DFT results

DFT (LDA) run on wurtzite GaN with Mg on 8.33% of the cation sites and Zr on 8.33% of the cation sites, (0001) film at +2% biaxial strain, one quasi-random Ga40Mg4Zr4N48 cell, uniform polarization reversal through the layered hexagonal structure (remark: the same calculation in r2SCAN+rVV10 missed its lab check; real films switch at far lower fields) finished: intrinsic coercive field from the path's steepest slope (forward) = 28.0 MV/cm, intrinsic coercive field from the path's steepest slope (backward) = 27.9 MV/cm
r²SCAN with HSE06 band edges run on ordered In0.25Al0.75P [P-43m, cubic], rhodium atom occupying an indium lattice site, alloy with ordered site occupancies, growth conditions best suited to forming the defect, μ_Rh − μ_Rh(elemental) = -1.3 eV, μ_In − μ_In(elemental) = -0.3 eV (remark: not checked against measurements) finished: formation energy with Fermi level at valence band top (charge +2) = 1.55 eV, formation energy with Fermi level at valence band top (charge +1) = 1.86 eV, formation energy with Fermi level at valence band top (charge 0) = 2.77 eV, formation energy with Fermi level at valence band top (charge -1) = 4.10 eV, formation energy with Fermi level at valence band top (charge -2) = 6.47 eV, formation energy with Fermi level in mid gap = 2.77 eV
r²SCAN molecular dynamics run on Si(100)-(2×1) surface with all dimers doubly occupied by Cl (one per dimer atom), one impact of a neutral 75 eV Ar atom, incident along the surface normal, impact point 0.1 Å from the centre of the widest gap among the topmost atoms, path 1.90 Å from Si at 1.2 Å below the top and 0.15 Å from Si at 2.5 Å below the top, substrate at 0 K, depths relative to the highest host atom, positive downward (remark: one trajectory, not a mean) finished: kinetic energy of the projectile (at 0.7 fs) = 75.03 eV, kinetic energy of the projectile (at 4.1 fs) = 74.97 eV, kinetic energy of the projectile (at 7.5 fs) = 74.66 eV, kinetic energy of the projectile (at 10.9 fs) = 73.95 eV, kinetic energy of the projectile (at 14.4 fs) = 73.40 eV, kinetic energy of the projectile (at 17.8 fs) = 73.65 eV
DD-PBE0 on HSE06 geometries run on corundum (alumina), pair made of a silicon atom occupying an aluminum lattice site and an yttrium atom occupying an aluminum lattice site, q = 0, S = 1/2, approximately C3 symmetry (remark: this charge is never the stable one) finished: net spin on all the Al atoms = 0.02 electrons, net spin on all the O atoms = 0.43 electrons, net spin on all the Si atoms = 0.49 electrons, net spin on all the Y atoms = 0.06 electrons